DFT results

We ran DFT (r2SCAN) on spinel CdAl2O4 (Fd-3m) and found that its volume is 10.5 Å³/atom.

We ran vdW-DF2 on monoclinic CaSrO4 (C2) and found that its hole mass (harmonic mean over directions) is 1.656 m_e.

We ran DFT (r2SCAN) on InB3As2SbP (Pm) and found that its formation energy is 0.23 eV/atom.

We ran HSE06+D3(BJ) on PCl2Br (P1) and found that its lowest optical phonon at the zone centre (negative if imaginary) is 46.79 cm⁻¹.

When Pb3CdSnS5 (R3m) (-1% uniaxial strain along [0001]) is calculated with hybrid DFT (HSE06) (remark: without LO-TO splitting), the highest zone-center phonon is 248 cm-1.

We ran PET-OMAD-S (machine-learned potential) on Sr2PtH4 (I4/mmm) and found that its volume is 14.1 Å³/atom.

When tetragonal Si3Ni2 (I4/mmm) is calculated with PET-OMat-S (machine-learned potential), the volume is 12.3 Å³/atom.

When tetragonal CuSrTeF (P4/nmm) is calculated with DFT-PBEsol (remark: doubtful: the cell is unstable against strain in DFT), the elastic constant C11 is 116.7 GPa, the elastic constant C12 is 28.97 GPa, the elastic constant C13 is 44.86 GPa, the elastic constant C33 is 65.57 GPa and the elastic constant C44 is -188.6 GPa.